DFT results

DFT (PBEsol) gives the band of the umbrella of CH3 bonded to N (4 modes per cell) at the reacting site before the step N-Hf(NH2)(NMe2)2* + NH3 → N-Hf(NH2)2(NMe2)* + HNMe2 (earlier: Hf(NMe2)4 binds at N-H and loses NMe2 as HNMe2, then NH3 replaces the grafted group's NMe2 with NH2, releasing HNMe2) on β-Si3N4(0001) with 6.0 NH2 and 6.0 NH per nm² (1.5 nm² cell) (remark: not checked against measurements) an IR intensity per cell with the field normal to the surface of 2.3 km/mol.

DD-PBE0 on HSE06 geometries gives W on Hf's site next to a vacancy of O in HfZrO4 [Pc] (polar orthorhombic phase, Hf and Zr in alternate (001) planes, charge -1, spin 1/2, on the O site with 1 Hf and 2 Zr at a mean 2.11 Å, about C1 symmetry, nucleus: Zr with 6 O at 2.02 to 2.27 Å, 3.1 Å from the atom with the most spin) (remark: not checked against measurements; this charge is never the stable one; the ground state is unsure; the sign means little, as η is near 1) a quadrupolar coupling constant of ⁹¹Zr of -23.6 MHz.

HSE06 hybrid DFT predicts that a S_O center in beta-gallium oxide [C2/m] (charge +1, spin 1/2, on the O site with 3 Ga at a mean 1.91 Å, about C1 symmetry, nucleus: O with 3 Ga at 1.85 to 1.92 Å, 3.24 Å from the atom with the most spin) (remark: this charge is never the stable one) has a site-projected net spin of p character (PAW sphere) of 0.023 electrons.

PBEsol on r2SCAN geometries predicts that the recoil ejection of H2O from the surface of HF-dosed α-cristobalite SiO2(101) (1.2 nm⁻² HF on a surface with 4.9 nm⁻² F) (outward-normal kick to the whole H2O, not covalently bound, O 0.46 Å below the topmost atom, 1.63 nm² surface cell at 0 K) (remark: not checked against measurements) has an unrelaxed removal energy of neutral H2O (all atoms fixed) of 0.21 eV.

PBEsol on HSE06 geometries predicts that the N_O–Sc_Zr center in monoclinic zirconia [P21/c] (charge +1, spin 1/2, on the O site with 3 Zr at a mean 2.09 Å, about C1 symmetry, nucleus: O with 2 Zr at 2.03 to 2.12 Å and 1 Sc at 2.12 Å, 2.65 Å from the atom with the most spin) has a ¹⁷O Fermi contact term of -3.65 MHz, a ¹⁷O dipolar hyperfine coupling T (A∥ = a_iso + 2T) of -4.50 MHz, a ¹⁷O quadrupole coupling constant of 0.21 MHz and an atomic spin population (Voronoi partitioning) of 0.031 electrons.

optB88-vdW//rev-vdW-DF2 gives the reaction Ru(Me-amd)2(CO)2* → Ru(Me-amd)(CO)2* + Me-amd* on Ru(0001) precovered with 5.7 NH per nm² (1.59 nm² cell, Me-amd: N,N'-dimethylacetamidinate) (remark: the same calculation in rev-vdW-DF2 missed its lab check on clean surfaces' barriers) an activation energy from the adsorbed reactant of 0.65 eV and a TS energy vs. gas-phase reactant of -2.63 eV.

TASK on r2SCAN geometries predicts that F-43m CdTe containing 9.0×10²⁰ cm⁻³ of Sb_Te defects (6.25% of Te sites) (without spin-orbit coupling, r2SCAN+rVV10 cell size and shape kept as before doping, periodically spaced neutral dopants) (remark: the same calculation in HSE06 missed its lab check; the mass is rough, as the band is strongly mixed) has a m*h,opt of 0.625 m_e and a Drude plasma frequency of 1.41 eV.

HSE06 on r2SCAN geometries gives an O atom (bonded to 4 Zn; 3.97 Å from the defect) at interstitial H (charge -1; as a hydroxyl; nearest metals Zn at 2.4 Å, Zn at 2.4 Å, Zn at 2.4 Å, Zn at 2.6 Å and Zn at 2.7 Å) in a-InZnO (In:Zn = 1:5) (remark: such values missed their lab check; a learned potential made the glass; metals trap two of the electrons, and in HSE06 such forms are almost never as stable as charge +1; includes a lasting rearrangement of the glass) a ¹⁷O NMR quadrupolar coupling parameter C_Q of 1.19 MHz.

r2SCAN+rVV10 gives an As_Sb center in BiSbTe3 [P2/m] (alloy with an ordered atomic arrangement) a nearest-neighbour As–Te distance, charge state 0 of 2.78 Å and a displacement of As from the lattice site in charge state 0 of 0.03 Å.

harmonic transition-state theory on optB88-vdW//rev-vdW-DF2 predicts that the elementary step SiICH3* + * → CH3* + SiI* on Si-terminated Mo5Si3(110) (remark: the same calculation in rev-vdW-DF2 missed its lab check on barriers) has a 200 °C forward rate constant, log10(k/s⁻¹) of -4.4, a 300 °C forward rate constant, log10(k/s⁻¹) of -1.5, a 400 °C forward rate constant, log10(k/s⁻¹) of 0.6 and a log10 of the reverse rate constant in s⁻¹ at 300 °C, per site at unit coverages of 1.8.

RPBE//r2SCAN+rVV10 predicts that the reaction HF(g) → HF(surface, split or whole) on m-WO3(001), initially bare, θ(HF) = 3.7 nm⁻² (A = 1.08 nm² per surface cell) (remark: not checked against measurements) has an average reaction energy from zero to this coverage of -0.18 eV and an avg. reaction energy, initial coverage 2.8 nm⁻², final coverage as stated of -0.24 eV.

HSE06 on r2SCAN geometries gives B_Ga at the As-core Lomer edge dislocation in gallium arsenide [F-43m] (Burgers vector 1/2⟨110⟩, line along ⟨110⟩, glide plane (001), core structure: 5/7 ring, one defect per 16.0 Å of line) (remark: the same calculation in r2SCAN missed its lab check in Si; the crystal between the cell's cores is strongly sheared) a dislocation binding energy of the defect with charge 0, positive if attractive of 1.02 eV.

HSE06 hybrid DFT predicts that the O_N–v_Ga center in wurtzite gallium nitride (spin magnetic moments of 1 and 2 μB in charge states +1 and 0, respectively) (remark: the spin is unsure; may be a broken-symmetry spin state; such values missed their lab check) has a relaxation energy in charge state +1, from the equilibrium geometry of charge state 0 of 0.61 eV, a Huang–Rhys factor for lattice relaxation after the charge-state change 0 → +1, evaluated in charge state +1 of 15, a ħω_eff, charge state q = +1, along the +1/0 configuration coordinate of 34 meV, a relaxation energy in charge state 0, from the equilibrium geometry of charge state +1 of 0.47 eV, a Huang–Rhys factor for lattice relaxation after the charge-state change +1 → 0, evaluated in charge state 0 of 12 and a ħω_eff, charge state q = 0, along the +1/0 configuration coordinate of 32 meV.

RPBE//rev-vdW-DF2 predicts that the reaction Hf(N(CH3)2)2(NH2)(Cp)* + H* → Hf(N(CH3)2)(NH2)(Cp)* + HN(CH3)2* on Hf/N-terminated HfN(100) (remark: this method puts whole depositions too far uphill) has a surface reaction energy ΔE, each adsorbate in its own cell of -0.05 eV.

PBE0-D3(BJ)//ωB97X-D3(BJ) predicts that gaseous SiCl3(iPr-amd) (name: trichloro(N,N'-diisopropylacetamidinato)silane) (remark: not checked against measurements) has a VIE of 8.45 eV, an IE_ad of 8.07 eV, an adiabatic electron affinity EA_ad of 0.42 eV and an anion vertical detachment energy of 1.80 eV.

RPBE//rev-vdW-DF2 gives Si-terminated HfSi(210) (lattice constants b < c < a) with adsorbed SiH2I (remark: the same calculation in rev-vdW-DF2 missed its lab check; some starts fell apart, so it may be short-lived) a formation energy referenced to gas-phase SiH4, HI and H2 of -1.43 eV.

r2SCAN meta-GGA gives an O atom (bonded to 3 In; 3.37 Å from the defect) at an O vacancy (charge 0; the missing O was bonded to 4 In; nearest metals In at 1.7 Å, In at 2.2 Å, In at 2.3 Å, In at 2.6 Å and In at 3.8 Å) in amorphous In2O3 (remark: not checked against measurements; a learned potential made the glass; it may ionize in a larger cell; includes a lasting rearrangement of the glass; with the core hole its sign may differ) an initial-state oxygen 1s core-electron binding energy minus its mean value in the film without defects of -0.33 eV and an initial-state chemical shift of the O 1s XPS binding energy from the same atom's defect-free value of -0.05 eV.

RPBE on r2SCAN geometries gives an extra Pd atom in amorphous Ti37Al27C36 (relaxed from the largest voids, mean over sites) (remark: the same calculation in r2SCAN missed its lab check; a learned potential made the glass; an estimate, as the glass settled further at some sites; single hops understate the barrier to diffusion) a saddle-point solution energy of the lowest-barrier hop vs. bulk Pd of -0.17 eV.

DD-RSH-CAM predicts that a Na_Ta center in ferroelectric lithium tantalate has a trap level Et − Ev (0/4−) of 2.76 eV and a trap depth Ec − Et (0/4−) of 3.78 eV.

r2SCAN meta-GGA gives Rh on Al's site in NbAl3 [I4/mmm] (the lowest of the inequivalent sites) (remark: not checked against measurements) a Rh impurity formation energy, referenced to bulk Rh and bulk Al of 0.18 eV.

ωB97M-V/C-PCM//B3LYP-D4 gives solution-phase oxidation of the Si-Si linkage of SiF3-SiF3 (a molecular cluster representing silicon) by H2O2 in water (explicit solvation by 3 extra waters, 1 molar etchant, oxidation in more than one elementary step) (remark: this method missed its lab check; the change with temperature is unreliable) a base-10 logarithm of the per-bond Eyring rate in s⁻¹ at 80 °C and an etchant concentration of 1 mol L⁻¹ of 7.5.

rev-vdW-DF2 with HSE06 band edges predicts that P on O's site in α-quartz GeO2 [P3121] (with the pure elements as reservoirs) (remark: an unsure finite-size correction; not checked against measurements) has an energetically most favorable charge state, Fermi level halfway between VBM and CBM of 3 e.

r2SCAN ΔSCF predicts that a Zn atom (neighbours O at 1.89, 1.96, 1.98 and 2.05 Å; nearest metal Ga at 2.98 Å; 2.34 Å from the defect) at interstitial H (charge +1; as a hydroxyl; nearest metals Zn at 2.3 Å, Ga at 2.4 Å, Zn at 2.5 Å, Ga at 2.7 Å and Ga at 3.2 Å) in amorphous Ga-Zn oxide (Ga:Zn = 2:1) (remark: not checked against measurements; a learned potential made the glass; includes a lasting rearrangement of the glass; without the cell's charged background, about 0.2 eV higher per unit of positive charge) has a ΔEB(Zn 2p) with respect to the pristine-film Zn average of 0.19 eV.

RPBE + defect scattering theory gives the rearranged defect that started as N on the Au site in AuAl [P21/m] (initially on the 2e Au site, nearest neighbor Al at 2.59 Å, β = 92°) (remark: not checked against measurements; a host atom left its site as it relaxed) an orientationally averaged specific residual resistivity (dilute limit) of 26.7 μΩ cm per at.%.